DFT results

When the cadmium/boron arsenide (110) contact is calculated with r2SCAN with HSE06 band edges (remark: this method failed a lab check: a barrier's change between two contacts on one III–V crystal; this method failed a lab check: a barrier's change between two nitrides or other such compounds on Si or Ge), the electron barrier height is 1.49 eV and the hole barrier height is 0.276 eV. We ran r2SCAN+rVV10 on a film of niobium-germanium(100) on beryllium oxide (10-10) (remark: this method failed a lab check: work of separation) and found that its work of separation (WoS) is 1.07 J/m². When a BaSn<sub>0.5</sub>Ti<sub>0.5</sub>O<sub>3</sub>/La<sub>0.5</sub>Y<sub>0.5</sub>Ga<sub>0.5</sub>In<sub>0.5</sub>O<sub>3</sub> heterostructure on a (001) GdScO<sub>3</sub> substrate is calculated with a dielectric-dependent hybrid with spin–orbit coupling, the valence-band offset (BaSn<sub>0.5</sub>Ti<sub>0.5</sub>O<sub>3</sub> minus La<sub>0.5</sub>Y<sub>0.5</sub>Ga<sub>0.5</sub>In<sub>0.5</sub>O<sub>3</sub>) is -0.206 eV, the calculated E<sub>g</sub>(BaSn<sub>0.5</sub>Ti<sub>0.5</sub>O<sub>3</sub>) is 5.11 eV and the calculated E<sub>g</sub>(La<sub>0.5</sub>Y<sub>0.5</sub>Ga<sub>0.5</sub>In<sub>0.5</sub>O<sub>3</sub>) is 5.38 eV. We ran r2SCAN+rVV10 on a film of iridium(100) on monoclinic alumina(100) (remark: this method failed a lab check: work of separation) and found that its work of separation (WoS) is 0.780 J/m². We ran r2SCAN with HSE06 band edges on the beryllium/aluminum phosphide (001) contact (remark: this method failed a lab check: a barrier's change between two contacts on one III–V crystal; this method failed a lab check: a barrier's change between two nitrides or other such compounds on Si or Ge) and found that its electron barrier height is 0.426 eV and its hole barrier height is 1.83 eV. We ran r2SCAN+rVV10 on a film of antimony selenide (101) on copper tantalum sulfide (110) and found that its work of separation (WoS) is 0.488 J/m², its shortest nearest-neighbour distance across the interface is 2.31 angstrom and its interface dipole potential is -0.0981 eV. We ran r2SCAN+rVV10 on a film of dititanium oxide (0001) on cobalt disilicide (111), coincidence cell 2 and found that its work of separation (WoS) is 4.49 J/m², its shortest nearest-neighbour distance across the interface is 2.45 angstrom and its ΔΦ (Ti<sub>2</sub>O relative to CoSi<sub>2</sub>) is -0.385 eV. When molybdenum(110)/dititanium nitride (110) (anti-rutile structure) is calculated with r2SCAN+rVV10, the interfacial cleavage energy is 3.84 J/m², the effective work of adhesion min(W<sub>sep</sub>, 2γ_metal) is 3.84 J/m², the wetting angle is 82.1 degrees and the interfacial distance is 1.73 angstrom. When Fm-3m Pt(111) on Pm-3m MgAg(100) is calculated with r2SCAN+rVV10, the work of separation (WoS) is 3.60 J/m², the shortest nearest-neighbour distance across the interface is 2.55 angstrom and the ΔΦ (Pt relative to MgAg) is 2.37 eV. When the Be<sub>0.8</sub>Zr<sub>0.2</sub>O<sub>1.2</sub>/gallium nitride insulator-semiconductor interface is calculated with dielectric-dependent PBE0 (remark: a learned potential made the glass), the calculated insulator bandgap E<sub>g</sub> is 7.11 eV. We ran r2SCAN+rVV10 with HSE06 band edges on a film of titanium dioxide (101) [I4<sub>1</sub>/amd] on trigonal lanthanum oxide (0001) and found that its valence-band offset (TiO<sub>2</sub> minus La<sub>2</sub>O<sub>3</sub>) is -0.592 eV and its conduction-band offset (TiO<sub>2</sub> minus La<sub>2</sub>O<sub>3</sub>) is -2.27 eV. When HfZn5 (Cmmm) is calculated with r2SCAN, the shear modulus is 55 GPa and the Young's modulus is 141 GPa. When iridium(111)/indium tantalate (010) (wolframite structure) is calculated with r2SCAN+rVV10 (remark: this method failed a lab check: a work of adhesion's change between two substrates), the interfacial cleavage energy is 1.50 J/m², the effective work of adhesion min(W<sub>sep</sub>, 2γ_metal) is 1.50 J/m² and the wetting angle is 119 degrees. When a film of lanthanum oxyorthosilicate (100) on copper gallium diselenide (101) is calculated with r2SCAN+rVV10 with HSE06 band edges, the valence-band offset (La<sub>2</sub>SiO<sub>5</sub> minus CuGaSe<sub>2</sub>) is -2.08 eV and the conduction-band offset (La<sub>2</sub>SiO<sub>5</sub> minus CuGaSe<sub>2</sub>) is 2.80 eV. We ran r2SCAN+rVV10 on a film of cubic strontium zirconate (110) on scandium niobate (110) and found that its work of separation (WoS) is 1.66 J/m², its shortest nearest-neighbour distance across the interface is 1.84 angstrom and its interface dipole potential is -0.140 eV. We ran r2SCAN+rVV10 with HSE06 band edges on a film of silicon(111) on calcium molybdate (101), coincidence cell 4 and found that its valence-band offset (Si minus CaMoO<sub>4</sub>) is 3.74 eV and its conduction-band offset (Si minus CaMoO<sub>4</sub>) is 0.0388 eV.